First-principles data

## Pd2SeS3 in Pc, neutral Pd vacancy (site 2 of 2), 24-atom cell, from the pure elements
DFT (LDA) results
remark: doubtful: it includes the strain energy of another functional's geometry
formation energy: 2.0 eV

## C3 Hf4 N3 Zr2 in Pmm2, #25, neutral V_Hf (site 3 of 4), 24-atom simulation cell, with respect to the elemental phases
PET-MAD-S 1.6 (machine-learned potential) results
formation energy: 6.1 eV

## Au1 Sn2 Zr6 in P31m, #157, neutral Sn_i, 27-atom simulation cell, with respect to the elemental phases
DFT-PBEsol results
formation energy: 2.0 eV

## Fe5 Mn2 Ni3 in P2/m, #10, neutral Ni_Mn, 40-atom simulation cell, with respect to the elemental phases
r2SCAN+rVV10 results
remark: doubtful: it includes the strain energy of another functional's geometry
formation energy: -0.6 eV

## CdZn2O3 in Cc, neutral O vacancy (site 2 of 3), 36-atom cell, from the pure elements
MACE-MPA-0 (machine-learned potential) results
formation energy: 3.7 eV

## SrCr2As2 in I4/mmm, neutral Cr interstitial, 25-atom cell, from the pure elements
DFT (r2SCAN) results
remark: not the ground state; doubtful
formation energy: 2.4 eV

## Al5 Co1 Hf1 in P4/mmm, #123, neutral V_Al (11-fold site), 28-atom simulation cell, with respect to the elemental phases
DFT-PBEsol results
formation energy: 2.0 eV

## Al5 Ni2 Ti1 in I4/mmm, #139, neutral V_Al (13-fold site), 32-atom simulation cell, with respect to the elemental phases
hybrid DFT (HSE06) results
remark: doubtful: it includes the strain energy of another functional's geometry
formation energy: 2.8 eV

## CaBi2S4, neutral Bi vacancy in a sheet, 28-atom cell, from the pure elements
DFT-PBEsol results
remark: doubtful: a reported test of magnetic order or of stability may not show what is said of it
formation energy: 2.7 eV

## SnGeBi2Te5 in R3m, neutral Ge-on-Sn antisite, 36-atom cell, from the pure elements
rev-vdW-DF2 results
remark: doubtful: it includes the strain energy of another functional's geometry
formation energy: 0.3 eV

## Au1 N3 Zr4 in P63/mmc, #194, neutral V_N (site 2 of 2), 48-atom simulation cell, with respect to the elemental phases
DFT-PBEsol results
formation energy: 3.9 eV

## Hf1 Pt2 Se8 Sn1 in C2/m, #12, neutral Hf_Pt, 24-atom simulation cell, with respect to the elemental phases
DFT (LDA) results
remark: doubtful: it includes the strain energy of another functional's geometry
formation energy: -1.8 eV

## Mg1 O3 Sn2 in Pmmn, #59, neutral V_Sn, 24-atom simulation cell, with respect to the elemental phases
DFT (LDA) results
remark: doubtful: it includes the strain energy of another functional's geometry
formation energy: 2.4 eV

## Al3 As4 In4 Sb3 in Cm, #8, neutral Al_As (site 2 of 4), 42-atom simulation cell, with respect to the elemental phases
rMS-RPBEl results
remark: doubtful: it includes the strain energy of another functional's geometry
formation energy: 2.2 eV

## Ca5Bi3O12 in P-62m, neutral Bi vacancy, 40-atom cell, from the pure elements
PET-MAD-S 1.6 (machine-learned potential) results
remark: doubtful: the cell, or its vacuum, may be too small for this result
formation energy: 7.7 eV

## C3 Hf1 Ta1 V1 in P3m1, #156, neutral Vac_Hf, 24-atom simulation cell, with respect to the elemental phases
hybrid DFT (HSE06) results
remark: doubtful: it includes the strain energy of another functional's geometry
formation energy: 7.0 eV

## Au3 Ga4 La2 Zn1 in P-4m2, #115, neutral V_La, 30-atom simulation cell, with respect to the elemental phases
DFT (r2SCAN) results
formation energy: 4.3 eV

## Ba1 Ir1 P2 Rh1 in I-4m2, #119, neutral V_Ir, 25-atom simulation cell, with respect to the elemental phases
PET-MAD-S 1.6 (machine-learned potential) results
formation energy: 1.8 eV

## Cu1 Ni1 Y1 in Pmma, #51, neutral V_Y, 24-atom simulation cell, with respect to the elemental phases
DFT (LDA) results
remark: doubtful: it includes the strain energy of another functional's geometry
formation energy: 4.5 eV

## Bi2 La1 Li2 Na1 in C2/m, #12, neutral V_Na, 24-atom simulation cell, with respect to the elemental phases
hybrid DFT (HSE06) results
remark: doubtful: it includes the strain energy of another functional's geometry
formation energy: 1.2 eV

## Fe1 La2 Ru1 Si4 in Amm2, #38, neutral Ru_Fe, 32-atom simulation cell, with respect to the elemental phases
PET-OMat-S (machine-learned potential) results
formation energy: -0.8 eV

## ScF3 in R-3c, neutral F vacancy, 32-atom cell, F-rich
DFT-PBEsol results
formation energy: 6.6 eV

## Ga1 Ir4 Y4 in C2/m, #12, neutral V_Y (6-fold site), 27-atom simulation cell, with respect to the elemental phases
SevenNet-l3i5 (machine-learned potential) results
formation energy: 3.3 eV

## C5 Mo2 Si2 Ti1 in R3m, #160, neutral V_Si (site 1 of 2), 40-atom simulation cell, with respect to the elemental phases
PET-OMat-S (machine-learned potential) results
formation energy: 5.7 eV